First-principles data

formula; symmetry; theory; remark; mixing enthalpy with respect to P4/mmm Ir2PtAl3 and P4/mmm Ir2PtCo3 [meV per atom]; Poisson's ratio (Voigt–Reuss–Hill average); longitudinal sound speed in the polycrystalline material [km s⁻¹]; polycrystalline transverse sound velocity [km s⁻¹]; θD from elastic constants [K]
Ir4Pt2Al3Co3; I4/mmm, No. 139; r2SCAN meta-GGA; doubtful: it relaxed to a cell whose proportions differ from the given one's by over 8%; 17.08; 0.364; 4.740; 2.189; 308.4